First-principles data

When CoAuCu [P3m1] is calculated with DFT (r2SCAN), the theoretical band gap is 0.00 eV.
When monoclinic ordered BiSbSTe$_{0.5}$Se$_{1.5}$ [Cm, no. 8] is calculated with r2SCAN+D3(BJ), the theoretical band gap is 0.20 eV.
We ran hybrid DFT (HSE06) on wurtz-stannite Cu$_2$CdSiSe$_4$ (uniaxial [100] strain of -1%) and found that its theoretical band gap is 1.61 eV.
We ran hybrid DFT (HSE06) on tetragonal beryllium oxide [P4$_2$/mnm, no. 136] (+1% uniaxial deformation along [001], cell otherwise fixed) and found that its theoretical band gap is 8.99 eV. When unstrained BeO (P63mc) is measured, the band gap is 10.59 eV (ground-state structure, not zinc-blende).
When MgGeAs2 [I-42d] (at 3 GPa) is calculated with hybrid DFT (HSE06), the theoretical band gap is 1.79 eV.
When monoclinic Na$_2$Ga$_2$OSe$_3$ [C2, no. 5] is calculated with HISS, the theoretical band gap is 3.28 eV.
We ran hybrid DFT (HSE06) on monoclinic Zn$_3$In$_3$AsP$_2$Te$_3$ [Cm, no. 8] and found that its theoretical band gap is 1.15 eV.
We ran DFT (LDA) on tetragonal K$_2$PtF$_4$Cl$_2$ [I4/mmm, no. 139] and found that its theoretical band gap is 1.52 eV.
We ran hybrid DFT (HSE06) on orthorhombic tin monoxide [Pmn2$_1$, no. 31] (applied [100]–[001] shear of +2.4%) and found that its theoretical band gap is 2.08 eV. Experimentally, unstrained SnO (P4/nmm) has a band gap of 0.7 eV (indirect, approximate).
We ran DFT (PBEsol) on hexagonal TaWPt$_6$ [P$\bar{6}$m2, no. 187] and found that its theoretical band gap is 0.00 eV.
We ran r2SCAN+SOC on Zr2Mo2C3Si [Imm2] and found that its theoretical band gap is 0.00 eV.
We ran HSEsol on Al5N2As3 [R3m] and found that its theoretical band gap is 0.00 eV.
We ran r2SCAN+rVV10+SOC on tetragonal CsPb$_2$F$_5$ [I4/mmm, no. 139] (uniaxial [100] strain of +1.6%) and found that its theoretical band gap is 3.58 eV.
We ran DFT (PBEsol) on cubic dimagnesium carbide [Fm$\bar{3}$m, no. 225] ((110) biaxial strain, ε = +0.75%) and found that its theoretical band gap is 0.65 eV.
We ran r2SCAN+SOC on tetragonal Ir$_2$CuAl [P4mm, no. 99] and found that its theoretical band gap is 0.00 eV.
We ran hybrid DFT (HSE06) on Pb2MgSnTe4 [R3m] (on the lattice of Pb2CdSnTe4) and found that its theoretical band gap is 0.66 eV.